Compound; Space group; Case; Theory; Remark; Result
Ge (germanium); -; Bi–C complex (Bi_Ge–C_Ge), at the measured lattice, charge 0, C3v symmetry, local vibrational mode: the 2nd highest of 2; r2SCAN; "the cell may be too small; less sure, as it changed much with one k-point"; Δω_harm (¹²C→¹³C at defect C) -8.2 1/cm
GaN (gallium mononitride); -; Si–Zn complex (Si_Ga–Zn_Ga), charge 0, C1 symmetry, local vibrational mode: the 2nd highest of 8, mainly a stretch of N-Si; r2SCAN; may lie within the host's longitudinal optical band; "Δω_harm (²⁸Si→³⁰Si at defect Si) -5.7 1/cm; harmonic wavenumber shift Δν for ¹⁵N-for-¹⁴N substitution at one nitrogen atom 1.79 Å from the defect's silicon -13.9 1/cm"
C (carbon); Fd3̄m; interstitial C (Cᵢ), charge -1, D2 but nearly D2d symmetry, local vibrational mode: the highest of 2, mainly a stretch of C-C; r2SCAN; -; "Δω_harm (¹²C→¹³C at defect C) -38.9 1/cm; change in harmonic wavenumber when one carbon-12 atom 1.29 Å from the defect's carbon is replaced by carbon-13 -34.1 1/cm"
monoclinic zirconium(IV) oxide; -; C–Ca complex (C_O–Ca_Zr), charge -1, at a 3-fold site of O, C1 symmetry, local vibrational mode: the only one, mainly a stretch of O-C; r2SCAN; its lab check passed, but had no case like this; "Δω_harm (¹²C→¹³C at defect C) -23.8 1/cm; harmonic isotopic shift on replacing ¹⁶O with ¹⁸O at a site 1.44 Å from the defect's C -14.7 1/cm"